DFT results

gaseous CrI2⁻, sextet, anion of: chromium diiodide | ωB97X-D3(BJ) | harmonic wavenumber (mode 1 of 4 in ascending order) 55 cm-1 | harmonic wavenumber (mode 2 of 4 in ascending order) 58 cm-1 | harmonic wavenumber (mode 3 of 4 in ascending order) 122 cm-1 | harmonic wavenumber (mode 4 of 4 in ascending order) 282 cm-1
hydroxylated α-Al2O3(0001), with 15.3 bridging OH per nm², band of the antisymmetric N-C stretch of CH3 bonded to N (mixed with the bend of OH bonded to two Al; rock of CH3 bonded to N; one mode per cell) at the reacting site after the step O-H* + SiMe2(NMe2)2 → O-SiMe2(NMe2)* + HNMe2, 1.4 nm² cell | rev-vdW-DF2 (remark: such values missed their lab check in r2SCAN+rVV10; the product may have lower forms) | harmonic wavenumber 1174 cm-1
(0001) surface of β-Si3N4 bearing 6.0 NH2 and 6.0 NH per square nanometer, band of the bend of NH bonded to two Si (the 3rd highest in wavenumber of 3 such; one mode per cell) at the reacting site after the step N-H* + SiMe3Cl → N-SiMe2Cl* + CH4, 1.5 nm² cell | rev-vdW-DF2 (remark: such values missed their lab check in r2SCAN+rVV10; the product may have lower forms) | harmonic wavenumber 917 cm-1
α-cristobalite SiO2(101) surface with 4.9 NH2/nm², band of the rock of NH2 bonded to Si (mixed with the motion of the slab's own bonds; Si-N stretch of NH2 bonded to Si; 9 modes per cell), 1.6 nm² cell | r2SCAN+rVV10 (remark: such values missed their lab check in r2SCAN+rVV10; one of several forms of this termination) | harmonic wavenumber (intensity-weighted mean) 915 cm-1 | harmonic wavenumber with D in place of H 804 cm-1
gaseous ScCl2⁻, singlet, anion of: scandium dichloride | ωB97X-D3(BJ) | harmonic wavenumber (mode 1 of 4 in ascending order) 25 cm-1 | harmonic wavenumber (mode 2 of 4 in ascending order) 29 cm-1 | harmonic wavenumber (mode 3 of 4 in ascending order) 264 cm-1 | harmonic wavenumber (mode 4 of 4 in ascending order) 398 cm-1
gaseous TaHCl⁺, triplet, cation of: chlorohydridotantalum | ωB97X-D3(BJ) | harmonic wavenumber (mode 1 of 3 in ascending order) 441 cm-1 | harmonic wavenumber (mode 2 of 3 in ascending order) 514 cm-1 | harmonic wavenumber (mode 3 of 3 in ascending order) 2007 cm-1
gaseous SiH2I⁻, singlet, anion of: iodosilyl radical | ωB97X-D3(BJ) | harmonic wavenumber (mode 1 of 6 in ascending order) 269 cm-1 | harmonic wavenumber (mode 2 of 6 in ascending order) 646 cm-1 | harmonic wavenumber (mode 3 of 6 in ascending order) 687 cm-1 | harmonic wavenumber (mode 4 of 6 in ascending order) 982 cm-1 | harmonic wavenumber (mode 5 of 6 in ascending order) 1981 cm-1 | harmonic wavenumber (mode 6 of 6 in ascending order) 1990 cm-1
zincblende AlAs, H_i-O_As associate, charge 0, Cs symmetry, local vibrational mode: the 3rd highest of 10 found about its light atoms, a bend or wag of H across its bonds to Al and Al | PBEsol at r2SCAN's lattice (remark: further local modes may be missing) | harmonic wavenumber (64-site cell, one k-point) 563 cm-1